crystal & symmetry & system & functional & remark & result \\
\hline
wurtzite GaN co-doped with Zn (25% of cation sites) and Ti (25% of cation sites) & - & stress-free, one quasi-random Ga24Zn12Ti12N48 cell & PBEsol & not checked against measurements & kt² 2.9 % \\
amorphous multicomponent oxide with In, Ga and Zn cations in a mole ratio of 1:2:1 & - & Ga atom (bonded to 4 O; to 5 O without the defect; 2.37 Å from the defect) at an O vacancy holding one H (charge -1; as H on metal; the missing O was bonded to 1 In, 2 Ga and 1 Zn; nearest metals Zn at 1.8 Å, In at 2.2 Å, Ga at 2.4 Å, Ga at 3.1 Å and Zn at 3.4 Å) & LAK on r2SCAN geometries & such values missed their lab check; a learned potential made the glass; it may ionize in a larger cell; metals trap two of the electrons, and in HSE06 such forms are almost never as stable as charge +1 & C_Q (e²qQ/h) of ⁷¹Ga 22.7 MHz \\
C & Fd-3m & K migration by the interstitial mechanism, path: the lowest for long-range travel, charge +1 & DD-r2SCAN & the same calculation in r2SCAN missed its lab check & ΔP$_{min}$, lowest principal value of the transition-state elastic dipole tensor less the orientational average of the ground-state one (P > 0 for expansion) -31.8 eV; intermediate principal value of the saddle-point elastic dipole tensor relative to the orientation-averaged ground state (positive = expansive) -26.6 eV; maximum eigenvalue of the elastic dipole difference P$_{saddle}$ − ⟨P$_{gs}$⟩, with ⟨ ⟩ the average over orientations (positive = expansive) 76.4 eV \\
aqueous oxidation of the Si-Si bond of Si(OSiH3)(SiH3)2-SiH3 (a cluster model of silicon under its native oxide) by HO2⁻ & - & 3 further explicit waters, etchant at 1 mol/L, an alternative to the lowest path found, multistep oxidation & LC-ωPBE-D3(BJ)/SMD//B3LYP-D4 & this method missed its lab check & Gibbs energy of activation at 25 °C taken as the largest increase from the reactants or any preceding minimum 36.0 kJ/mol \\